DFT results

With r2SCAN, we obtain for a free-standing 0.6 nm diameter [110] nanowire of Mo (Im-3m) (8 atoms per repeat) (remark: this method missed its lab check on elements' work functions; magnetic here, unlike the bulk, perhaps spuriously; counted from a Fermi level inside its gap) a work function of 3.96 eV. With r2SCAN+rVV10, we obtain for initially bare Cu(110), after adsorbing 11.2 F per nm² (0.72 nm² cell) (remark: a rebuilt layer, which a real surface needn't reach; this method missed its lab check on level shifts) a work function of 5.92 eV and a change in work function from the unmodified surface of 1.37 eV. With r2SCAN+rVV10, we obtain for a full inhibitor layer of 1-octanethiol (bound by OctSH → C8H17S* + ½ H2) on bare Ru(0001) (1.57 nm² cell, 5.7 molecules per nm²) a work function of 2.70 eV. Calculations on Si adlayer on the mixed Ni/Si-terminated NiSi(111) surface (1.16 nm² of surface per periodic cell) with rev-vdW-DF2 (remark: at best metastable in rev-vdW-DF2) yield a work function (13.8 per nm²) of 4.37 eV, a mean Bader charge per adsorbate (13.8 per nm²) of 0.06 e, a work function (15.5 per nm²) of 4.37 eV and a mean Bader charge per adsorbate (15.5 per nm²) of 0.05 e. Calculations on an adlayer of N(CH3)2 on the Si termination of NiSi2(111) (1.15 nm² of surface per periodic cell) with rev-vdW-DF2 yield a work function (0.9 per nm²) of 4.35 eV, a mean Bader charge per adsorbate (0.9 per nm²) of -0.71 e, a work function (1.7 per nm²) of 4.11 eV, a mean Bader charge per adsorbate (1.7 per nm²) of -0.72 e, a work function (2.6 per nm²) of 3.94 eV and a mean Bader charge per adsorbate (2.6 per nm²) of -0.73 e. With rev-vdW-DF2, we obtain for N-terminated ε-TaN(10-11) covered with atomic tantalum (1.12 nm² of surface per periodic cell) (remark: lies above a mixture of thinner and denser layers in rev-vdW-DF2) a work function (8.9 per nm²) of 4.35 eV, a mean Bader charge per adsorbate (8.9 per nm²) of 0.34 e, a work function (10.7 per nm²) of 4.21 eV, a mean Bader charge per adsorbate (10.7 per nm²) of 0.26 e, a work function (12.5 per nm²) of 4.20 eV and a mean Bader charge per adsorbate (12.5 per nm²) of 0.25 e. Calculations on a fully strained (unrelaxed in-plane) epitaxial Mo layer on Pd(100) (2 atomic layers) with r2SCAN+rVV10 (remark: the slab's magnetism may be an artefact) yield a work function of 4.61 eV, a shortest distance from the first layer to substrate Pd of 2.67 Å, a Bader charge per atom of the first layer of 0.47 e, a magnitude of the top layer's Hirshfeld spin moment per atom of 0.00 μB and a top layer's d-band centre relative to the Fermi level of -0.16 eV. With rev-vdW-DF2, we obtain for NO adlayer on Si-terminated TiSi2 (C54) (111) (1.36 nm² of surface per periodic cell) (remark: the surface itself rearranges; at best metastable in rev-vdW-DF2; a structure isn't fully relaxed) a work function (10.3 per nm²) of 5.98 eV and a mean Bader charge per adsorbate (10.3 per nm²) of -1.74 e. Calculations on the (110) facet of CoSi2, Co/Si-terminated, with adsorbed CH2CHCH2 (1.21 nm² of surface per periodic cell) with rev-vdW-DF2 yield a work function (3.3 per nm²) of 3.88 eV, a mean Bader charge per adsorbate (3.3 per nm²) of -0.74 e, a work function (4.9 per nm²) of 3.61 eV, a mean Bader charge per adsorbate (4.9 per nm²) of -0.87 e, a work function (6.6 per nm²) of 3.74 eV and a mean Bader charge per adsorbate (6.6 per nm²) of -0.71 e. With rev-vdW-DF2, we obtain for CH3 on Ir(111) (1.03 nm² of surface per periodic cell) (remark: a forced packing, past saturation) a work function (11.6 per nm²) of 4.57 eV and a mean Bader charge per adsorbate (11.6 per nm²) of -0.15 e. Calculations on a free-standing 1.07 nm diameter [100] nanowire of Au (Fm-3m) (21 atoms per repeat) with r2SCAN (remark: this method missed its lab check on elements' work functions) yield a work function of 4.98 eV. Calculations on a freestanding (100) thin film (t = 0.8 nm) of CuAl2 (I4/mcm, No. 140) (8-atomic-layer slab with two Al-terminated surfaces, each cleaved 1.09 Å above the underlying Al layer, top side carrying an ordered F adlayer of 3.5 × 10¹⁴ atoms/cm²) with RPBE on rescaled r2SCAN geometries (remark: this method missed its lab check on elements' work functions) yield a work function (mean of the top and bottom faces) of 4.91 eV. With rev-vdW-DF2, we obtain for an adlayer of atomic Co on Al/Co-terminated CoAl(110) (0.91 nm² cell) (remark: lies above a mixture of thinner and denser layers in rev-vdW-DF2) a work function (13.2 per nm²) of 4.93 eV, a mean Bader charge per adsorbate (13.2 per nm²) of -0.27 e, a work function (15.4 per nm²) of 5.00 eV and a mean Bader charge per adsorbate (15.4 per nm²) of -0.24 e. With rev-vdW-DF2//r2SCAN+rVV10, we obtain for bare Rh(111) following hydrogen adsorption, 16.1 × 10¹⁴ cm⁻² H added (simulation cell with a 0.75 nm² cross-section parallel to the surface) (remark: r2SCAN+rVV10 missed its lab check on level shifts; r2SCAN+rVV10's magnetism here may be an artefact) a work function of 5.35 eV and a change in work function from the unmodified surface of -0.09 eV. Calculations on the (100) facet of CoSi, Co/Si-terminated, with adsorbed NO (1.17 nm² of surface per periodic cell) with rev-vdW-DF2 (remark: a forced packing, past saturation) yield a work function (15.4 per nm²) of 6.34 eV and a mean Bader charge per adsorbate (15.4 per nm²) of -0.50 e. With rev-vdW-DF2, we obtain for iodine adatom layer on the aluminum-terminated RuAl(100) surface (1.07 nm² of surface per periodic cell) a work function (6.5 per nm²) of 5.18 eV, a mean Bader charge per adsorbate (6.5 per nm²) of -0.67 e, a work function (7.4 per nm²) of 5.35 eV, a mean Bader charge per adsorbate (7.4 per nm²) of -0.65 e, a work function (8.4 per nm²) of 5.26 eV and a mean Bader charge per adsorbate (8.4 per nm²) of -0.58 e.